crystal; space group; system; method; volume per atom [A^3/atom]
Zn3Bi2; Pn-3m; at 1.5 GPa; MACE-MPA-0 (machine-learned potential); 27.3